HSE06 gives the (1 1 0) face of ScZr2Zn3 (P4/mmm) (t_film = 9.3 Å) a near-Fermi-level density of states (DOS, window half-width ≈ 0.2 eV) of 0.661 states/eV per atom.
OFR2 gives the (10-10) face of Rh3Sn (P63/mmc) (t_film = 9.6 Å) a near-Fermi-level density of states (DOS, window half-width ≈ 0.2 eV) of 0.902 states/eV per atom.
r2SCAN predicts that TiNiCu2 (P4/nmm) has a near-Fermi-level density of states (DOS, window half-width ≈ 0.2 eV) of 0.440 states/eV per atom.
r²SCAN+SOC predicts that the (100) surface of SrRhGe3 (I4mm) (4.4 Å film) has a near-Fermi-level density of states (DOS, window half-width ≈ 0.2 eV) of 0.616 states/eV per atom.
r2SCAN predicts that the (1 1 0) face of V2RhPt3 (Pmm2) (t_film = 4.4 Å) has a near-Fermi-level density of states (DOS, window half-width ≈ 0.2 eV) of 0.844 states/eV per atom.
HISS gives MoReS3Te (Pm) a near-Fermi-level density of states (DOS, window half-width ≈ 0.2 eV) of 0.440 states/eV per atom.
HSE06 predicts that a (110) film of MnFe3PtPd (about 8 Å thick (on the ordered crystal's own axes), with Ni for the outermost Mn) has a near-Fermi-level density of states (DOS, window half-width ≈ 0.2 eV) of 0.240 states/eV per atom, a spin polarisation near the Fermi level of -21.05 % and a largest local spin magnetic moment μ_spin of 3.856 μB.
HISS gives Pd2AuBi (Fm-3m) a near-Fermi-level density of states (DOS, window half-width ≈ 0.2 eV) of 0.251 states/eV per atom and a ⟨v_F⟩ of 11.48 10⁵ m/s.
MS-B86bl gives a (110)-oriented slab of YbIr (slab thickness of about 12 Å) a near-Fermi-level density of states (DOS, window half-width ≈ 0.2 eV) of 0.697 states/eV per atom.
PBEsol gives the (110) surface of TaRh2Al (P4/mmm) (10.2 Å film) a near-Fermi-level density of states (DOS, window half-width ≈ 0.2 eV) of 0.684 states/eV per atom.
LDA gives HfNiGe2 (Pmn21) a near-Fermi-level density of states (DOS, window half-width ≈ 0.2 eV) of 0.408 states/eV per atom.
PBEsol predicts that the (1 1 0) face of Ca2Au3Al4Si2 (Cmmm) (t_film = 8.1 Å) has a near-Fermi-level density of states (DOS, window half-width ≈ 0.2 eV) of 0.425 states/eV per atom.